## anatase titania [I41/amd, tetragonal], manganese on the titanium site, total spin moment of 3 μB in the 0 charge state and 4 μB in the -1 charge state
DFT-r2SCAN results
remark: such values missed their lab check
Franck–Condon shift dFC in charge state 0, from the geometry of charge state -1: 0.89 eV
S (q = 0, from the q = -1 geometry): 14
effective mode energy in charge state 0, one-dimensional 0/-1 configuration coordinate: 53 meV
effective mode energy in charge state -1, one-dimensional 0/-1 configuration coordinate: 50 meV

## gas-phase protolysis MnCp2 + CH3SH → Mn(CH3S)Cp + CpH
r2SCAN-D4//ωB97X-D3(BJ) results
remark: the same calculation in ωB97M-V missed its lab check on activation energies; the saddle lies below the separated products; a ground state's spin is unsure
activation enthalpy at 298 K (from separated reactants, sextet path): -7.0 kJ/mol

## the reaction W(CH3)6(g) + 12 O3(g) → W(s) + 6 CO2(g) + 9 H2(g) + 12 O2(g)
RPBE//rev-vdW-DF2 results
remark: this method missed its lab check, putting depositions too far uphill
electronic energy of reaction: -41.78 eV
Gibbs free energy change at 200 °C for gaseous reactants and products each at 1 bar: -51.50 eV
Gibbs free energy change at 300 °C for gaseous reactants and products each at 1 bar: -53.27 eV
Gibbs free energy change at 400 °C for gaseous reactants and products each at 1 bar: -55.02 eV

## F-covered Si(100)-p(2×1) with all dimers doubly occupied (one F per dimer Si), Cl atom (bonded to Ta; Cl-Ta 2.37 Å; one of 4 alike) of intact adsorbed TaCl5, surface coverage 0.85 nm⁻²
HSE06 ΔSCF on r2SCAN+rVV10 geometries results
remark: not checked against measurements
core-level Cl 2p3/2 binding-energy shift relative to Cl bonded to Ta in gaseous TaCl5, a mean over 5 such atoms: -1.22 eV

## amorphous In-Ga-Zn-O (In:Ga:Zn = 1:3:6), O atom (bonded to 2 Ga and 1 Zn at 1.83 to 1.94 Å), non-defective cell, melt-quench realization 7
r2SCAN with semicore states results
remark: such values missed their lab check; a learned potential made the glass
¹⁷O quadrupolar coupling constant C_Q: 5.67 MHz

## dissociation of adsorbed AlH(CH3)2 into adsorbed AlH(CH3) and CH3 on the Al/Ir-terminated IrAl(110) surface bearing 7.8 Cl atoms per nm², in-plane cell area 1.02 nm²
RPBE//rev-vdW-DF2 results
remark: the saddle has no imaginary mode on a rigid slab; the surface itself rearranges; the layer rearranges into a higher form than its reference, and a lower one may exist; the barrier may be too low, as DFT didn't follow the whole path; any barrier to entering the layer is left out
transition-state energy referenced to the vapor-phase reactant: 0.30 eV

## formation of AlCl* and CH3CH(CH2)CH3* from Al(CH3CH(CH2)CH3)Cl* on the NiAl(100) surface terminated by aluminum
rev-vdW-DF2 results
remark: this method missed its lab check; the saddle has no imaginary mode on a rigid slab; the barrier may be too low, as DFT didn't follow the whole path
activation energy from the adsorbed reactant: 0.30 eV

## α-aluminium oxide [R-3c, rhombohedral], interstitial copper atom neighboring lanthanum on the aluminum site, energetically preferred configuration in each charge state
DFT-HSE06 results
remark: not checked against measurements
formation energy relative to the unstrained crystal at -1.5% hydrostatic volume strain, charge +1, Fermi energy at the valence band edge: 692 meV
formation energy relative to the unstrained crystal at +1.5% hydrostatic volume strain, charge +1, Fermi energy at the valence band edge: -673 meV
strain-induced shift in formation energy under -2% in-plane biaxial strain on (001), q = +1, EF = E_VBM: 1693 meV
strain-induced shift in formation energy under +2% in-plane biaxial strain on (001), q = +1, EF = E_VBM: -1356 meV
change in defect formation energy at -1% strain under uniaxial stress along [100], charge state +1, Fermi level at the VBM: 288 meV
change in defect formation energy at +1% strain under uniaxial stress along [100], charge state +1, Fermi level at the VBM: -247 meV

## titanium monocarbide [Fm-3m, cubic], vacancy-mediated migration of rhodium, occupying the C lattice site, associated with a missing C atom
DFT-r2SCAN results
remark: not checked against measurements
impurity–vacancy binding energy (positive if attractive): 0.48 eV

## HfF4(-111), reaction Hf(CH3)4* → Hf vacancy + Hf(CH3)4(g) at a top Hf atom (originally bonded to 6 F), 1.78 nm² cell
r2SCAN+rVV10 results
remark: not checked against measurements
energy change on desorption of the etch product: 1.51 eV

## amorphous In-Ga-Zn-O (In:Ga:Zn = 5:1:6), In atom (neighbours O at 2.08, 2.10, 2.18 and 2.35 Å; H at 1.78 Å; nearest metal Zn at 3.07 Å; 1.78 Å from the defect) at an O vacancy with one H 2.7 Å away (charge 0; as H on metal; the missing O was bonded to 2 In and 2 Zn; the metals nearest to the vacant site are In at 2.0 Å, Zn at 2.0 Å, In at 2.2 Å, Zn at 2.7 Å and Ga at 3.6 Å)
DFT-r2SCAN results
remark: not checked against measurements; a learned potential made the glass; this method's Ga and In couplings were 30 to 70% too small in two measured radicals; the isotropic part lacks core polarization; this form is never the stable one in HSE06
¹¹⁵In hyperfine tensor average (Axx + Ayy + Azz)/3: -115 MHz
¹¹⁵In hyperfine coupling tensor principal component (smallest in magnitude): -97.0 MHz
¹¹⁵In hyperfine interaction along the principal axis of second-strongest coupling: -121 MHz
A_max(¹¹⁵In) (hyperfine principal value of largest magnitude): -127 MHz

## β-silicon nitride, germanium on the silicon site neighboring carbon on the silicon site, charge +1, spin 1/2, about C1 symmetry, nucleus: Si with 4 N at 1.72 to 1.73 Å, 1.72 Å from the atom with the most spin
DD-PBE0 on HSE06 geometries results
integrated spin magnetization in the atom's Voronoi volume: 0.011 electrons

## breaking of the silicon-silicon bond in SiF3-SiH2SiH3 (a molecular model of silicon) by the OH⁻ ion in water, 3 added explicit waters, c(etchant) = 1 mol/L, along the associative path
ωB97M-V/SMD//B3LYP-D4 results
remark: this method missed its lab check; no saddle was found, so a constrained structure stands in for it
free energy of the Si–O bond-forming transition state TS1 relative to the isolated reactants at 25 °C: 42.5 kJ mol⁻¹

## acid hydrolysis of the In–Sb bond in the InSb cluster model In(OH)2(H2O)-SbH2 by aqueous H3O⁺, 1 M etchant, +3 explicit H2O, hydrolytic cleavage
ωB97M-V/C-PCM//B3LYP-D4 results
remark: this method missed its lab check; the metal has fewer neighbors than in many solids, so may react far more easily than its film; the metal may hold too few waters; ωB97M-V's barriers on metals are below measured ones
Gibbs free energy barrier at 25 °C (largest rise from the reactants or any preceding minimum): 153.0 kJ mol⁻¹
base-10 logarithm of the per-bond Eyring rate in s⁻¹ at 25 °C and an etchant concentration of 1 mol L⁻¹: -14.0

## cubic gallium(III) arsenide, gallium-site vacancy neighboring antisite arsenic on the gallium sublattice, charge -2, spin 1/2, about Cs symmetry, nucleus: Ga with 4 As at 2.45 to 2.46 Å, 10.23 Å from the atom with the most spin, mean of 2 alike
DFT-HSE06 results
remark: the isotropic part lacks core polarization
isotropic hf interaction constant a of ⁶⁹Ga: 49.4 MHz
b(⁶⁹Ga) (axial hf term, A∥ = a + 2b): 1.32 MHz

## nickel [Fm-3m, cubic], diffusion of interstitial sulfur, FM, p(H2S) = p(H2) = 1 bar, dilute limit assumed, compound formation neglected
RPBE + harmonic transition-state theory results
remark: not checked against measurements
base-10 logarithm of the permeability in atoms per meter per second at 100 °C: -23.3
base-10 logarithm of the permeability in atoms per meter per second at 400 °C: -3.7
base-10 logarithm of the permeability in atoms per meter per second at 800 °C: 5.5

## vacuum-separated ZrO2 (010) slab containing 6 cation planes and constructed from the non-centrosymmetric orthorhombic structure (space group Pca2_1), bulk P along [001], H2O surface density of 4 per 27 Å² on each of the two faces
HSE06 on r2SCAN+rVV10 geometries results
remark: not checked against measurements; some molecules are loosely bound and turn easily; sensitive to the arrangement of H; the k-mesh can miss a band edge
ionization energy averaged over both surfaces: 8.70 eV
electron affinity E_vac − EC (avg. of both sides): 3.08 eV

## reaction Ir(hfac)(CO)2* + O* → Ir(CF3C(O)CC(CF3)O)(CO)2* + OH* on Ir(100), hfac: hexafluoroacetylacetonate
harmonic transition-state theory on optB88-vdW//rev-vdW-DF2 results
remark: the same calculation in rev-vdW-DF2 missed its lab check on barriers
log10(kf/s⁻¹) at 200 °C, per site at unit coverages: 2.4
log10(kf/s⁻¹) at 300 °C, per site at unit coverages: 4.2
log10(kf/s⁻¹) at 400 °C, per site at unit coverages: 5.6
lg(k_rev/s⁻¹) at 300 °C, site-normalised, unit coverages: 1.2

## hafnium orthosilicate [I41/amd, tetragonal], fluorine on the oxygen site neighboring boron on the silicon site, charge -1, spin 1/2, about Cs symmetry, nucleus: B with 3 O at 1.44 to 1.46 Å, part of the defect and with the most spin
r2SCAN on HSE06 geometries results
remark: this charge is never the stable one; in a test radical the isotropic part was over 25% off the all-electron value
a_iso(¹¹B): 202 MHz
¹¹B anisotropic hyperfine constant b (A∥ = a + 2b): 27.2 MHz

## m-ZrO2(-111) fluorinated to 18.0 F per nm², reaction Zr(OiPr)3* + F* → Zr vacancy + ZrF(OiPr)3(g) at a top Zr atom (originally bonded to 6 F; already out on the surface, 6.4 Å from its lattice site), 1.33 nm² supercell with the surface rebuilt
rev-vdW-DF2//r2SCAN+rVV10 results
remark: not checked against measurements; includes a rearrangement of the surface; the surface has many rebuilt forms, and lower ones may exist; the surface is metastable, as it has a lower form
energy change on desorption of the etch product: 3.04 eV

## gaseous MgBr, name: magnesium monobromide
binary-encounter-Bethe (BEB) theory on G0W0 levels//ωB97X-D3(BJ) results
remark: not checked against measurements
electron collisional ionisation rate coefficient in a Maxwellian plasma with kT_e = 2 eV: 8e-16 m³/s
electron collisional ionisation rate coefficient in a Maxwellian plasma with kT_e = 3 eV: 4.7e-15 m³/s
electron collisional ionisation rate coefficient in a Maxwellian plasma with kT_e = 5 eV: 2.2e-14 m³/s
electron collisional ionisation rate coefficient in a Maxwellian plasma with kT_e = 10 eV: 8.5e-14 m³/s

## amorphous In-Ga-Zn-O (In:Ga:Zn = 1:4:1), O atom (neighbours Ga at 1.86 Å (which has 5 O), Ga at 1.87 Å (5 O), Ga at 1.94 Å (5 O); 2.64 Å from the defect) at an O vacancy (charge 0; the missing O was bonded to 1 In, 1 Ga and 1 Zn; nearest metals In at 2.3 Å, Zn at 2.3 Å, Ga at 2.6 Å, Ga at 2.6 Å and Zn at 3.2 Å)
r2SCAN with half a core hole results
remark: such values missed their lab check; a learned potential made the glass; it may ionize in a larger cell; includes a lasting rearrangement of the glass
shift in the O K-edge absorption threshold with respect to the same atom without the defect: -0.26 eV
defect-induced shift of the same atom's O K-edge absorption centroid: 0.32 eV

## the reaction SiH2Cl2* → SiHCl2* + H* on Si-terminated TaSi2(10-12) precovered with 3.9 N(CH3)2 per nm², 1.53 nm² cell
RPBE//rev-vdW-DF2 results
remark: an adsorbed state may be short-lived; it may split as it lands; the layer rearranges into a higher form than its reference, and a lower one may exist; getting through the layer probably has a higher barrier; the reactant is unbound in this method, so this means little
activation energy from the adsorbed reactant: 1.02 eV

## substitutional Sc on the Al sublattice at the Al3Sc(111)/N-terminated wurtzite AlN(000-1) coincidence interface, interface area per antisite atom 1.16 nm², commensurate at 4:13 surface cells, 13.9° twist, AlN strains 3.2% / 3.2%
RPBE results
remark: the same calculation in r2SCAN missed its lab check; an idealized interface, with no sites tried inside the AlN; the conductor would break within itself first; the fracture surfaces are metastable
Rice–Wang ΔW per antisite atom segregated to the Al3Sc fracture surface (negative if embrittling): 0.36 eV